Simulation summary

tetragonal (P42/nmc) HfO$_{2}$ co-doped with 3.12 at.% Ba and 6.25 at.% Nb (cation basis), fully relaxed, single Hf$_{29}$Nb$_{2}$BaO$_{64}$ SQS / r2SCAN+rVV10 (remark: this method missed its lab check; the tetragonal cell is distorted, and is tetragonal only on average) / mean static relative permittivity at constant strain: 30.3 / smallest eigenvalue of the static ε$_{r}$ tensor at zero strain change: 22.5 / intermediate principal low-frequency dielectric constant at constant strain, ionic plus electronic: 31.6 / largest principal static ε$_{r}$ at constant strain: 36.8
amorphous In-Zn-O with In:Zn = 1:2, In atom (bonded to 6 O; 2.58 Å from the defect) at interstitial H (charge -1; as a hydroxyl; nearest metals Zn at 2.4 Å, Zn at 2.5 Å, In at 2.6 Å, In at 2.6 Å and In at 2.8 Å) / r2SCAN meta-GGA (remark: such values missed their lab check, which had only other elements; a learned potential made the glass; it may ionize in a larger cell; metals trap two of the electrons, and in HSE06 such forms are almost never as stable as charge +1; includes a lasting rearrangement of the glass) / ¹¹⁵In quadrupolar coupling constant C_Q: -131 MHz / electric field gradient asymmetry parameter: 0.78
VSi2 (space group P6222), F on Si's site / r2SCAN meta-GGA (remark: not checked against measurements) / formation energy above that of the most favorable F site, at the V-rich extreme where the formation energy of a native defect falls to zero: 0.00 eV / formation energy above that of the most favorable F site, at the Si-rich extreme where the formation energy of a native defect falls to zero: 2.84 eV / ΔE$_{f}$ relative to the most stable F site (midpoint chemical potentials): 0.21 eV
[PtCl₂(OH)(H₂O)]⁻ dissolved in water, singlet, square-planar structure / B3LYP-D4/C-PCM with no outer waters / max. harmonic vib. freq.: 3775 cm^-1
a rearranged form of amorphous SiO2 with OH, after replacing 1.4 OH per nm² by F, 1.45 nm² cell / r2SCAN+rVV10 (remark: one patch of a glass that a learned potential made) / HOMO level of the slab's upper half relative to vacuum: -8.37 eV / lowest empty level of the top half of the slab, measured from vacuum: -1.95 eV
CH$_{2}$CHCHCHCHCH ring adsorbed on the silicon-terminated (210) face of TiSi (axes ordered b < c < a) / r2SCAN+rVV10//rev-vdW-DF2 (remark: the same calculation in rev-vdW-DF2 missed its lab check) / E$_{form}$ using CH$_{4}$ gas and H$_{2}$ gas as references: 6.80 eV
HCOO(ads) on Cl-precovered Rh(111) with an Cl areal density of 6.0 × 10^14 cm⁻², periodic surface cell of 1.01 square nanometres / RPBE//rev-vdW-DF2 (remark: the same calculation in rev-vdW-DF2 missed its lab check on clean surfaces) / formation energy relative to H$_{2}$O(g), CH$_{4}$(g) and H$_{2}$(g): 2.48 eV / ΔΔE_ads vs. clean surface (positive = weaker binding): 0.47 eV
AlRu (space group Pm$\bar{3}$m), substrate-free layer, 2.95 nm thick, parallel to the (110) plane, slab of 14 atomic layers, ordered O adlayer (7.9 atoms/nm²) on the top surface / PBEsol on rescaled r2SCAN geometries (remark: not checked against measurements) / adsorption energy per O atom relative to ½ O$_{2}$ (negative = bound, no ZPE): -3.21 eV
the gas-phase dissociative ionization e⁻ + VOF → VO⁺ + F + 2 e⁻ / r2SCAN-D4//ωB97X-D3(BJ) (remark: not checked against measurements) / thermodynamic threshold energy at 0 K: 13.15 eV
He–Hg pair (neutral atoms, isolated), lowest-energy spin-unrestricted solution found / scalar-relativistic ωB97M-V (remark: unlike r2SCAN's) / N$_{α}$ − N$_{β}$ at R = 0.35 Å: 0.00 / N$_{α}$ − N$_{β}$ at R = 0.4 Å: 0.00
non-crystalline InGaZnO$_{4}$ carrying 6.9 OH per nm² of surface, surface In atom (bonded to 4 O, and to F of the adsorbate; 1.4 Å below the adsorbate-free surface's top heavy atom) beside intact adsorbed SiF4, 0.86 nm⁻² coverage / r2SCAN ΔSCF on r2SCAN+rVV10 geometries (remark: its lab check passed, but had no case like this; one small patch, and a learned potential made the glass; the surface is metastable, as it has a lower form; a bond of the surface opens) / In 3d5/2 CLS relative to the substrate component: 1.12 eV / initial-state part of BE(In 3d5/2) − BE(substrate In 3d5/2): 0.76 eV / core-hole screening contribution to the In 3d5/2 BE shift relative to the substrate signal: 0.36 eV
ZrSi$_{2}$ (space group Cmcm), anti-site disordering, chemical long-range order 0.89 on a scale from 0 for random to 1 for ordered, stationary atoms, mean over directions / PBEsol + Kubo-Greenwood (remark: not checked against measurements) / residual electrical resistivity: 149 micro-ohm cm